DFT results

r2SCAN gives rocksalt LiBr a hole mass (harmonic mean over directions) of 0.917 m_e.
Experiment gives unstrained ZnO (P63mc) a hole mass of 0.59 m_e (overall value). r2SCAN gives wurtzite ZnO (+1.5% biaxial strain parallel to (0001)) a hole mass (harmonic mean over directions) of 0.559 m_e, an energy relative to the unstrained cell of 3.683 meV/atom and a mean in-plane stress, positive in tension of 3.322 GPa.